With r²SCAN, we obtain for silver bismuthate (AgBiO₃) (space group C2/m) an average distance d_avg from Bi to the 6 nearest atoms of 2.136 angstrom. With r2SCAN+D3(BJ), we obtain for ScBiSe₂Cl₂ (space group Cm) an average distance d_avg from Bi to the 6 nearest atoms of 2.894 angstrom and an average distance d_avg from Sc to the 6 nearest atoms of 2.637 angstrom. Calculations on YBiS2Se (space group P2/m) with r2SCAN+D3(BJ) yield an average distance d_avg from Bi to the 6 nearest atoms of 2.884 angstrom and an average distance d_avg from Y to the 6 nearest atoms of 2.829 angstrom. With r2SCAN+D3(BJ), we obtain for YBi₃S₄Se₂ (space group Pm) an average distance d_avg from Bi to the 6 nearest atoms of 2.899 angstrom and an average distance d_avg from Y to the 6 nearest atoms of 2.817 angstrom.